First-principles data

formula & symmetry & measured & theory & remark & result \\
\hline
Cs8Fe2O7 & P21/c, monoclinic & - & HSE06 & - & calculated Eg^dir 3.04 eV \\
ZnMn2GeO6 & R3, rhombohedral & - & HSE06 & - & calculated Eg^dir 1.99 eV \\
Mn3AsN & I4/mcm, tetragonal & - & HSE06 & - & calculated Eg^dir 0.75 eV \\
HfHTeBr & R3m, rhombohedral & - & r2SCAN+rVV10 & - & calculated Eg^dir 2.12 eV; calculated SOC-corrected band gap 1.53 eV \\
Cs3K2P4 & C2/m, monoclinic & - & HSE06 & - & calculated Eg^dir 0.89 eV \\
SrGa2P2 & P2/m, monoclinic & - & HSE06 & - & calculated Eg^dir 1.25 eV; calculated SOC-corrected band gap 1.03 eV \\
Ag3Ga(PO4)2 & C2/m, monoclinic & - & HSE06 & - & calculated Eg^dir 3.39 eV; calculated SOC-corrected band gap 3.14 eV \\
SnSb2Te4 & R-3m & - & HSE06 & - & calculated Eg^dir 0.46 eV; calculated SOC-corrected band gap 0.09 eV; calculated minimum direct band gap with spin-orbit coupling 0.09 eV \\
SrCaCuO2Cl2 & I4mm, tetragonal & - & r2SCAN & - & calculated Eg^dir 1.24 eV \\
AgReO4 (silver perrhenate) & Pmn21, orthorhombic & - & HSE06 & - & calculated Eg^dir 4.14 eV; calculated SOC-corrected band gap 3.77 eV; calculated minimum direct band gap with spin-orbit coupling 4.04 eV \\
Rb2PaU2S6 & C2/m, monoclinic & - & HSE06 & - & calculated Eg^dir 0.87 eV \\
BaCu2S2 & Fddd & BaCu2S2 (α, Pnma): band gap = 2.3 eV & HSE06 & - & calculated Eg^dir 2.07 eV; calculated SOC-corrected band gap 2.06 eV \\
BiAlTeO6 & P312, trigonal & - & HSE06 & - & calculated Eg^dir 4.01 eV; calculated SOC-corrected band gap 3.19 eV; calculated minimum direct band gap with spin-orbit coupling 3.23 eV \\
K2InPuCl6 & P21/c & - & r2SCAN+rVV10 & - & calculated Eg^dir 1.13 eV; calculated SOC-corrected band gap 0.91 eV \\
RaAu2O4 & I41/a, tetragonal & - & HSE06 & - & calculated Eg^dir 3.07 eV; calculated SOC-corrected band gap 2.98 eV; calculated minimum direct band gap with spin-orbit coupling 2.98 eV \\
CsHoS2 & R-3m & - & HSE06 & 4f levels left out & calculated Eg^dir 3.65 eV \\